underdense amorphous InGaZnO4 of density 5.24 g/cm³, O atom (bonded to 2 Ga and 1 Zn at 1.84 to 1.92 Å), defect-free quenched configuration #4 | r2SCAN with semicore states (remark: such values missed their lab check; a learned potential made the glass) | C_Q (e²qQ/h) of ¹⁷O: 5.33 MHz